DFT results

With r2SCAN, we obtain for Sr3Ca3Pt3Ag2Au (C2) (+1.2% biaxial strain in the (100) plane) a density of electronic states g(E) within roughly 0.4 eV on either side of the Fermi level of 0.386 states/eV per atom, a total energy per atom referenced to zero strain of 2.301 meV atom⁻¹ and a direction-averaged in-plane stress σ_ip (positive for tension) of 1.128 GPa.

With r²SCAN+SOC, we obtain for Ta4Nb4NiPd3 (I4mm) a density of electronic states g(E) within roughly 0.4 eV on either side of the Fermi level of 0.761 states/eV per atom.

With HSE06, we obtain for PdAl2 (Fm-3m) a density of electronic states g(E) within roughly 0.4 eV on either side of the Fermi level of 0.347 states/eV per atom.

With r2SCAN, we obtain for Hf2GeAs3 (P-4m2) (remark: doubtful) a density of electronic states g(E) within roughly 0.4 eV on either side of the Fermi level of 0.343 states/eV per atom.

With PBEsol, we obtain for Ca6Mg2CuAg3 (I4mm) a density of electronic states g(E) within roughly 0.4 eV on either side of the Fermi level of 0.725 states/eV per atom, a largest normal-mode wavenumber at the simulation cell's Brillouin-zone center of 204.0 1/cm and a ΔH_mix relative to Ca3MgAg2 (P4/mmm) and Ca3MgCu2 (P4/mmm) of 4.370 meV atom⁻¹.

With PBEsol, we obtain for RhAu2Zn3 (P4/mmm) a density of electronic states g(E) within roughly 0.4 eV on either side of the Fermi level of 0.270 states/eV per atom.

With rVV10, we obtain for FeCo3S4 (I-42m) a density of electronic states g(E) within roughly 0.4 eV on either side of the Fermi level of 0.811 states/eV per atom, a spin polarisation near the Fermi level of 10.63 %, a VRH shear modulus G of 29.27 GPa, an E_VRH of 73.44 GPa, a largest normal-mode wavenumber at the simulation cell's Brillouin-zone center of 392.7 1/cm and a largest single-site spin moment (m_max) of 0.480 Bohr magnetons.

With r²SCAN+D3(BJ)-ATM, we obtain for Ti2CuAl3 (R-3m) a density of electronic states g(E) within roughly 0.4 eV on either side of the Fermi level of 0.510 states/eV per atom, a spin polarisation near the Fermi level of -32.73 % and a largest single-site spin moment (m_max) of 0.796 Bohr magnetons.

Calculations on Zr4TeS3 (Pmm2) with PBEsol yield a density of electronic states g(E) within roughly 0.4 eV on either side of the Fermi level of 0.430 states/eV per atom, a VRH shear modulus G of 78.55 GPa, an E_VRH of 197.0 GPa, a largest normal-mode wavenumber at the simulation cell's Brillouin-zone center of 353.9 1/cm, a polycrystalline Poisson's ratio ν (Hill average) of 0.254 and a longitudinal sound velocity v_l (polycrystalline) of 6.036 km/s.

With PBEsol, we obtain for Al2Sn2SeS3 (Fmm2) a density of electronic states g(E) within roughly 0.4 eV on either side of the Fermi level of 0.278 states/eV per atom, a VRH shear modulus G of 17.42 GPa, an E_VRH of 45.89 GPa, a largest normal-mode wavenumber at the simulation cell's Brillouin-zone center of 466.8 1/cm, a ΔH_mix relative to AlSnS2 (I4/mcm) and AlSnSe2 (I4/mcm) of -0.865 meV atom⁻¹ and a polycrystalline Poisson's ratio ν (Hill average) of 0.318.

Calculations on AuSn (I4/mmm) with PBEsol yield a density of electronic states g(E) within roughly 0.4 eV on either side of the Fermi level of 0.450 states/eV per atom and a largest normal-mode wavenumber at the simulation cell's Brillouin-zone center of 135.2 1/cm.

With PBEsol, we obtain for Ta3W3Li4 (Amm2) a density of electronic states g(E) within roughly 0.4 eV on either side of the Fermi level of 0.815 states/eV per atom and a largest normal-mode wavenumber at the simulation cell's Brillouin-zone center of 416.5 1/cm.